Compound	Space group	Method	Remark	Mean distance between the iron site and the 4 closest atoms [Å]
monoclinic As3 Cd1 Fe1 Sb1 Sn2	Cm, no. 8	r2SCAN	not the ground state	2.475